{"formula": "Rb5CuSe3", "sg": "P-62m", "case": "biaxially strained by +2% in the (11-20) plane", "xc": "r2SCAN", "cell volume per atom [Å^3/atom]": 40.9}